DFT results

[BLYP] ordered TiSi0.5Ge0.5 [Pmn2_1, orthorhombic], (100) face, film 7.3 angstroms in thickness: computed E_g = 0.00 eV
[PBE] NaAgO [F-43m, cubic], (110) face, film 7.9 angstroms in thickness: work function = 3.21 eV
[PBEsol] ordered Sn0.25Si0.25Ge0.5 [I2_12_12_1, orthorhombic]: volume per atom = 24.7 Å3/atom
[PBEsol] WMoIn2As2 [C2/m], (100) surface, 9.3 Å film: work function = 4.16 eV
[r²SCAN+D3(BJ)] ordered Sc0.75Al0.25N [C2/m, monoclinic], (010) face, film 7.7 angstroms in thickness: ionization energy = 3.54 eV
[PBEsol] ThSbTe [P4/nmm, tetragonal]: volume per atom = 28.9 Å3/atom
[PBE] In3GaAl2P6 [P3m1, trigonal]: computed widest DOS gap near the Fermi level E_F = 0.866 eV, computed E_gap (HOMO-LUMO) = 0.866 eV
[r2SCAN] Si3C [Imm2, orthorhombic], (110) face, film 12.9 angstroms in thickness: work function = 4.65 eV
[SCAN] ordered GaTe0.5Se0.5 [P-6m2, hexagonal] (remark: doubtful: it includes the strain energy of another functional's geometry): E_form = -0.46 eV atom⁻¹
[PBE] InAl3N2As2 [Pm, monoclinic]: mean As–neighbor distance (4 nearest neighbors) = 2.433 Å
[LDA] tetragonal rutile SnO2, (001) face, film 6.4 angstroms in thickness: conduction band minimum below the vacuum level = 6.38 eV [experiment: SnO2 (P42/mnm): electron affinity 4.8 eV]
[PBE] ordered AlAs0.5Sb0.5 [R3m, rhombohedral], selenium-on-antimony substitution, sublattice concentration 1/7: unit-cell parameter a = 4.209 Å, lattice parameter c = 20.70 Å, mean dopant-site bond length (CN = 4) = 2.585 Å, relative change in mean atomic volume = -1.349 %